Calculated properties

Co₃Pt₅ (110) (#123) (t_film = 9.5 Å) was studied in DFT (PBEsol), where its net magnetic moment μ equals 1.0 μB/atom.

The (110) surface of Ba2PoMnO6 (Fm-3m) (8.7 Å film) was studied in vdW-DF-C09 (remark: not the ground state), where its net magnetic moment μ equals 0.3 μB/atom.

Within r2SCAN meta-GGA, EuZn₂Ga₂ (#129) is found to have a net magnetic moment μ of 1.4 μB/atom.

Within HSE06 hybrid DFT, BaLaVO₄ (#63) is found to have a net magnetic moment μ of 0.3 μB/atom.

Within r2SCAN meta-GGA, Fe₂CoB₂ (101) (#127) (t_film = 7.6 Å) is found to have a net magnetic moment μ of 1.3 μB/atom.

Within DFT-LDA, Fe₅CoRh₂ (#139) is found to have a net magnetic moment μ of 2.2 μB/atom.

Co₃PdNi₂ (110) (#123) (t_film = 7.1 Å) was studied in HSE06 hybrid DFT (remark: doubtful: the cells may be in different spin or electronic states, so their differences needn't come from the stated change), where its net magnetic moment μ equals 1.4 μB/atom.

The (100) surface of Fe7Co (I4/mmm) (9.9 Å film) was studied in r2SCAN meta-GGA, where its net magnetic moment μ equals 2.6 μB/atom.

SrRuPb₂O₆ (001) (#14) (t_film = 12.4 Å) was studied in vdW-DF-cx, where its net magnetic moment μ equals 0.1 μB/atom.

PdNi₄ (#139) was studied in DFT (PBEsol), where its net magnetic moment μ equals 0.6 μB/atom.

Mg₄MnPd₅ (#123) was studied in DFT (PBEsol) (remark: not the ground state), where its net magnetic moment μ equals 0.4 μB/atom.

MnRh₂Al (#225) was studied in SOGGA, where its net magnetic moment μ equals 1.0 μB/atom.